Simulation summary

## ScZr2MgN (P4/mmm)
PBEsol results
cell volume per atom: 17.9 Å^3/atom